{"formula": "CuAu-I ordered In0.5Ga0.5As", "sg": "P-4m2", "xc": "PBEsol", "density ρ [g/cm³]": 5.468, "nearest-neighbor distance averaged over all atoms [Å]": 2.513, "lattice parameter along the a axis [Å]": 4.146, "lattice parameter c [Å]": 5.906, "average As-site bond length (4 nearest neighbors) [Å]": 2.547}
{"formula": "Ba4BiSb", "sg": "Cmmm", "xc": "PBE", "density ρ [g/cm³]": 5.355, "nearest-neighbor distance averaged over all atoms [Å]": 3.603, "lattice parameter along the a axis [Å]": 7.549, "b-axis lattice constant [Å]": 19.16, "lattice parameter c [Å]": 7.549}